Simulation summary

| Compound | Symmetry | Case | Functional | Remark | Result |
|---|---|---|---|---|---|
| D022 Al₃V | - | (1 0 0) surface, 7.5 Å film | DFT (LDA) | - | E_vac − EF 4.37 eV |
| AuRuIr₂Ca₂ | C2/m, #12 | - | DFT-r2SCAN | - | mass per unit volume 11.49 g/cc; mean nearest-neighbour distance 2.781 Å; average distance between Au and its 12 nearest neighbours 2.928 Å; average distance between Ru and its 12 nearest neighbours 2.925 Å |
| Cu2CdSiS4 | Pmn21 | V substituting for Cd, 1 in 4 | DFT-r2SCAN | - | total magnetization of the cell 3 μB; highest spin moment of any atom 2.480 μB |
| CmO | Fm-3m | - | DFT-r2SCAN | not the ground state; doubtful | electronic DOS in a window of about ±0.4 eV centered on the Fermi energy 0.470 states/eV per atom; spin polarization near the Fermi level -35.38 % |
| CuRh₄ | R3̄m, #166 | - | DFT-r2SCAN | - | electronic DOS in a window of about ±0.2 eV centered on the Fermi energy 1.141 states/eV per atom |
| AlCu₃Pt₄ | C2/m, #12 | (1 0 0) surface, 9.9 Å film | EAM (force field) | - | specific surface energy 2.28 J m-2 |
| SrMgAlSn2 | I-4m2 | - | vdW-DF-C09 | - | electronic DOS in a window of about ±0.4 eV centered on the Fermi energy 0.351 states/eV per atom |
| SnZr₃ | - | (001) thin film, about 10 Å thick | DFT-PBEsol | - | E_vac − EF 4.15 eV |
| Sn2Se3 | R-3c | (0001) surface, 6.5 Å film | HSEsol | - | calculated band gap 1.07 eV |
| Zn₃Sr | Pmmn, #59 | (1 0 0) surface, 6.4 Å film | DFT-HSE06 | - | calculated band gap 0.00 eV |
| TiWPt2Al4 | Pmm2 | In substituting for Al (site 2 of 4), 1 in 16 | DFT-r2SCAN | - | energy of substitution 1.36 eV |
| Si₆Ge₅S | P3m1, #156 | far pair | PET-OMat-S (machine-learned potential) | - | defect–defect interaction energy (negative if attractive) 0.287 eV |
| Ti₄Hf₃C₂N₅ | R3m, #160 | O_{N} (site 2 of 5), 6.67% O | HSE12 | - | electronic DOS in a window of about ±0.4 eV centered on the Fermi energy 0.212 states/eV per atom |
| Sc₄Sb₂PS | P2/m, #10 | - | DFT-r2SCAN | - | electronic DOS in a window of about ±0.4 eV centered on the Fermi energy 0.338 states/eV per atom |
| CsTiO6I | P312 | (11-20) surface, 10.4 Å film | vdW-DF2 | - | valence band maximum below the vacuum level 7.79 eV |
| Ni₃Pt | I4/mmm, #139 | neutral V_{Pt}, 32-atom cell | r2SCAN+rVV10 | - | electronic DOS in a window of about ±0.4 eV centered on the Fermi energy 1.049 states/eV per atom; spin polarization near the Fermi level -72.34 %; total magnetization of the cell 21.94 μB; highest spin moment of any atom 0.899 μB |
| NbTaZnSr₃O₉ | P3m1, #156 | - | DFT-PBEsol | - | formation energy -2.86 eV per atom |
| Ga₂V₃ | - | (100) thin film, about 10 Å thick, with Zn for the outermost Ga | PBEsol+DMFT | - | largest lasting magnetic moment of any d shell in the paramagnetic regime 0.963 μB; largest instantaneous d-shell moment m_inst 2.265 μB; ratio of the quasiparticle effective mass to the band mass 1.524 |
| TeO₂ | Ima2, #46 | S_{O} (site 2 of 3), 1 in 32 | MACE-MPA-0 (machine-learned potential) | - | energy of substitution 2.88 eV |
| TaTi₃ | Imm2, #44 | - | SOGGA | doubtful: it includes the strain energy of another functional's geometry | formation energy 0.08 eV per atom |
| Ta₂TiSi₂ | P4/mbm, #127 | - | DFT-PBEsol | without LO-TO splitting | ω_max(Γ) 497 cm-1 |
| Ti3Nb3Ge2Si | P-62m | (10-10) surface, 17.7 Å film | DFT (LDA) | doubtful: it includes the strain energy of another functional's geometry | specific surface energy 2.51 J m-2 |
| ZnAg₃Cu₃Ni | Amm2, #38 | - | DFT-PBEsol | - | electronic DOS in a window of about ±0.4 eV centered on the Fermi energy 0.367 states/eV per atom; enthalpy of mixing ΔH_mix from the P4/mmm end members NiCu₆Zn and NiAg₆Zn 54.36 meV/atom |
| SnZnSSe | P3m1 | sheet, 2 layers | HISS | doubtful | CBM effective mass 0.56 m_e |